With r²SCAN-D4//ωB97X-D3(BJ), we obtain for the process e⁻ + Pb(OH)2 → Pb(OH)⁻ + OH (DEA, gas phase) (remark: not checked against measurements) a reaction threshold energy from thermochemistry at 0 K of 2.48 eV.